DFT results

Formula  Case  Functional  Remark  Result
reaction Al(CH3CH(CH2)CH3)(MeCp)* → Al(CH3CH(CH2)CH3)* + (MeCp)* on Al/Sc-terminated Al3Sc(111)  -  optB88-vdW//rev-vdW-DF2  the same calculation in rev-vdW-DF2 missed its lab check; no saddle, as the path falls straight to the products  barrier along the proposed path, relative to the adsorbed reactant 0.14 eV
the reaction Ni(dmap)* → Ni* + dmap* on Ni(111)  dmap: 1-dimethylamino-2-propoxide  optB88-vdW//rev-vdW-DF2  the same calculation in rev-vdW-DF2 missed its lab check; no saddle, as the path falls straight to the products  barrier along the proposed path, relative to the adsorbed reactant 0.56 eV
reaction Cu(P(CH3)3)(Cp)* → Cu(P(CH3)3)* + (Cp)* on Cu(111)  -  RPBE//rev-vdW-DF2  no saddle, as the path falls straight to the products; the reactant is unbound in this method, so this means little  barrier along the proposed path, relative to the adsorbed reactant 0.08 eV
reaction Zr(CH3O)(MeCp)2* → Zr(MeCp)2* + CH3O* on Si-terminated ZrSi2(021) (axes c < a < b)  -  r2SCAN+rVV10//rev-vdW-DF2  the same calculation in rev-vdW-DF2 missed its lab check; the barrier may be far too high, as the top wasn't joined to the reactant; no saddle, as the path falls straight to the products  barrier along the proposed path, relative to the adsorbed reactant 0.95 eV
SiCl4(ads) → SiCl3(ads) + Cl(ads) on Mo3Si(110) (Si termination, F precoverage 14.8 nm⁻²)  1.35 nm² cell  RPBE//rev-vdW-DF2  the surface itself rearranges; the layer has a lower arrangement that the search missed; the barrier may be too high, as the path starts above the reactants' lowest state; the layer rearranges into a higher form than its reference, and a lower one may exist; may include a further rebuilding of the surface; no saddle was found on the path; the reactant is unbound in this method, so this means little  barrier along the proposed path, relative to the adsorbed reactant 3.51 eV
dissociation of adsorbed TiI4 into adsorbed TiI3 and I on the Si/Ti-terminated Ti5Si3(0001) surface  -  RPBE//rev-vdW-DF2  the program warned about an electronic state; it probably has a faster way to split; no saddle, as the path falls straight to the products; further bonds break past the saddle; the top lies below the separated reactants or products  barrier along the proposed path, relative to the adsorbed reactant -0.04 eV; highest energy on the proposed pathway, relative to the vapour-phase reactant -1.70 eV
iodine loss from adsorbed SiF2I (SiF2I* → SiF2* + I*) on the Mo/Si-terminated (110) slab of tetragonal MoSi2  -  r2SCAN+rVV10//rev-vdW-DF2  the same calculation in rev-vdW-DF2 missed its lab check; no saddle, and the path may rise further; the top lies below the separated reactants or products  barrier along the proposed path, relative to the adsorbed reactant 0.05 eV
reaction RhCl(CO)2* → RhCl(CO)* + CO* on Si-terminated MnP-type RhSi(011) (axes b < a < c) precovered with 7.6 CH3 per nm²  1.58 nm² cell  r2SCAN+rVV10//rev-vdW-DF2  the same calculation in rev-vdW-DF2 missed its lab check on clean surfaces' barriers; the surface itself rearranges; the layer rearranges into a higher form than its reference, and a lower one may exist; the search may have missed a lower arrangement of the layer; the barrier may be far too high, as the top wasn't joined to the reactant; no saddle, as the path falls straight to the products  barrier along the proposed path, relative to the adsorbed reactant 0.52 eV
AlCl3* → AlCl2* + Cl* step on Al-terminated Al3Ta(110) at a N(CH3)2 precoverage of 3.6 nm⁻²  1.4 nm² cell  RPBE//rev-vdW-DF2  no saddle, and the path may rise further  barrier along the proposed path, relative to the adsorbed reactant 0.95 eV; highest energy on the proposed pathway, relative to the vapour-phase reactant 0.91 eV
SiH3CH3* → SiH2CH3* + H* step on PtSi(011) with Si termination, axes b < a < c, and 17.7 Pt per nm² preadsorbed  1.58 nm² cell  r2SCAN+rVV10//rev-vdW-DF2  the same calculation in rev-vdW-DF2 missed its lab check on clean surfaces' barriers; an adsorbed state may be short-lived; it may split as it lands; no saddle was found on the path  barrier along the proposed path, relative to the adsorbed reactant 0.01 eV